{"formula": "Au2In2SnSb", "sg": "Pmm2", "case": "substitutional Pb impurity at the In site (PbIn) (site 1 of 4), substitution level 1/8", "xc": "PBEsol", "substitution energy [eV]": 0.28}
{"formula": "Mo2SeTe3", "sg": "P3m1", "case": "substitutional As impurity at the Te site (AsTe) (site 3 of 3), substitution level 1/12", "xc": "rev-vdW-DF2", "remark": "doubtful", "substitution energy [eV]": 0.69}
{"formula": "cuprite-type Ag2O", "case": "substitutional F impurity at the O site (FO), substitution level 1/8", "xc": "PBEsol", "remark": "doubtful", "substitution energy [eV]": -0.14}
{"formula": "NbTaS2Se2", "sg": "P3m1", "case": "substitutional Cl impurity at the S site (ClS) (next to 3 Ta), substitution level 1/8", "xc": "MACE-MPA-0 (machine-learned potential)", "remark": "doubtful: it includes the strain energy of another functional's geometry", "substitution energy [eV]": -0.41}
{"formula": "Cu3TeS3Cl", "sg": "R3m", "case": "substitutional Br impurity at the Cl site (BrCl), substitution level 1/4", "xc": "r2SCAN", "substitution energy [eV]": 0.41}
{"formula": "Sc2Au2SnGe", "sg": "P-4m2", "case": "Zr substituting for Sc (site 2 of 2), 1 in 8", "xc": "r2SCAN+rVV10", "remark": "doubtful: it includes the strain energy of another functional's geometry", "substitution energy [eV]": 1.07}
{"formula": "Si2CGe", "sg": "Pmm2", "case": "substitutional O impurity at the C site (OC), substitution level 1/8", "xc": "PBEsol", "substitution energy [eV]": -3.48}
{"formula": "TiSnS3Se", "sg": "P3m1", "case": "substitutional Sb impurity at the Se site (SbSe), substitution level 1/4", "xc": "r2SCAN", "remark": "doubtful: it includes the strain energy of another functional's geometry", "substitution energy [eV]": 1.98}
{"formula": "SnSi2Ge3", "sg": "P3m1", "case": "substitutional Sb impurity at the Ge site (SbGe) (next to 1 Si and 3 Sn), substitution level 1/12", "xc": "PBE", "substitution energy [eV]": 0.75}
{"formula": "LiAsSe2", "sg": "C2/m", "case": "substitutional P impurity at the As site (PAs), substitution level 1/8", "xc": "r2SCAN", "substitution energy [eV]": 0.23}
{"formula": "beta-GaSe", "sg": "P63/mmc", "case": "substitutional Zn impurity at the Ga site (ZnGa), substitution level 1/16", "xc": "LDA", "remark": "doubtful: it includes the strain energy of another functional's geometry", "substitution energy [eV]": 0.68}
{"formula": "Pb2SnS2Te", "sg": "P3m1", "case": "F substituting for S (next to 6 Pb), 1 in 8", "xc": "PET-MAD-S 1.6 (machine-learned potential)", "substitution energy [eV]": -1.75}
{"formula": "MnS", "sg": "R-3m", "case": "substitutional N impurity at the S site (NS), substitution level 1/14", "xc": "MACE-MPA-0 (machine-learned potential)", "substitution energy [eV]": 1.51}
{"formula": "Heusler LiAg2In", "sg": "Fm-3m", "case": "Sn substituting for Li, 1 in 8", "xc": "MACE-MPA-0 (machine-learned potential)", "substitution energy [eV]": 1.14}
{"formula": "Ce2YO3", "sg": "P-3m1", "case": "Gd substituting for Y, 1 in 4", "xc": "PET-OMat-S (machine-learned potential)", "substitution energy [eV]": 0.14}
{"formula": "BeSe", "sg": "P63mc", "case": "substitutional Bi impurity at the Se site (BiSe), 1-in-18 doping, with -3% equibiaxial strain parallel to (0001)", "xc": "PBEsol", "substitution energy [eV]": 4.12}
{"formula": "Mo2SSe2Te", "sg": "P3m1", "case": "substitutional Bi impurity at the Te site (BiTe), 1-in-4 doping, with +1.6% equibiaxial strain parallel to (0001)", "xc": "PET-MAD-S 1.6+D3(BJ) (machine-learned potential)", "substitution energy [eV]": 0.85}
{"formula": "HfZrN2", "sg": "P4/mmm", "case": "substitutional H impurity at the N site (HN) (next to 2 Hf and 4 Zr), substitution level 1/16", "xc": "WC", "remark": "doubtful: it includes the strain energy of another functional's geometry", "substitution energy [eV]": 3.14}
{"formula": "TiNb2MoSi8", "sg": "C222", "case": "Ga substituting for Si (next to 1 Mo, 3 Nb, 9 Si and 1 Ti), 1 in 16", "xc": "PET-OMat-S (machine-learned potential)", "substitution energy [eV]": 0.43}
{"formula": "CoAl", "sg": "R-3m", "case": "substitutional Fe impurity at the Co site (FeCo), substitution level 1/16", "xc": "MACE-MPA-0 (machine-learned potential)", "substitution energy [eV]": 0.23}
{"formula": "YSc2N3", "sg": "C2/m", "case": "substitutional Ti impurity at the Sc site (TiSc) (site 1 of 3), substitution level 1/8", "xc": "r2SCAN", "remark": "doubtful: it includes the strain energy of another functional's geometry", "substitution energy [eV]": 0.64}
{"formula": "ThB6", "sg": "Pm-3m", "case": "substitutional Zr impurity at the Th site (ZrTh), substitution level 1/4", "xc": "LAK", "remark": "doubtful: it includes the strain energy of another functional's geometry", "substitution energy [eV]": 2.36}
{"formula": "tetragonal LaC2", "sg": "I4/mmm", "case": "substitutional Ba impurity at the La site (BaLa), substitution level 1/8", "xc": "PBE", "remark": "doubtful: it includes the strain energy of another functional's geometry", "substitution energy [eV]": 1.44}
{"formula": "LuAu2In", "sg": "Fm-3m", "case": "Ga substituting for In, 1 in 8", "xc": "PBE", "substitution energy [eV]": 0.17}
{"formula": "Si4Ge3Sn", "sg": "P3m1", "case": "substitutional B impurity at the Si site (BSi) (next to 4 Si), substitution level 1/16", "xc": "revPBE", "remark": "doubtful: it includes the strain energy of another functional's geometry", "substitution energy [eV]": 0.90}
{"formula": "Ge3N4", "sg": "I-43d", "case": "substitutional S impurity at the N site (SN), substitution level 1/16", "xc": "SevenNet-0 (machine-learned potential)", "substitution energy [eV]": 1.40}
{"formula": "MgZnTe2", "sg": "R3m", "case": "substitutional Ag impurity at the Zn site (AgZn) (site 1 of 2), substitution level 1/8", "xc": "r2SCAN+D3(BJ)-ATM", "remark": "doubtful: it includes the strain energy of another functional's geometry", "substitution energy [eV]": 1.57}
{"formula": "Al3InSb4", "sg": "P-43m", "case": "substitutional P impurity at the Sb site (PSb), substitution level 1/16", "xc": "MACE-MPA-0 (machine-learned potential)", "substitution energy [eV]": -0.45}
{"formula": "β-GaS", "case": "substitutional P impurity at the S site (PS), substitution level 1/16", "xc": "rev-vdW-DF2", "substitution energy [eV]": 1.91}
{"formula": "As2Se3", "case": "substitutional Sb impurity at the Se site (SbSe) (site 3 of 3) in a sheet, substitution level 1/18", "xc": "PET-MAD-S 1.6 (machine-learned potential)", "substitution energy [eV]": 0.96}
{"formula": "InSc3N4", "sg": "Pmm2", "case": "substitutional Mg impurity at the Sc site (MgSc) (site 3 of 3), 1-in-12 substitution, +2% biaxial epitaxial strain on (001), i.e. {10-10} referred to the hexagonal parent cell", "xc": "r2SCAN", "substitution energy [eV]": 3.52}
{"formula": "HfTiS4", "sg": "P-3m1", "case": "Sc substituting for Ti, 1 in 4", "xc": "r2SCAN+D3(BJ)", "substitution energy [eV]": -0.34}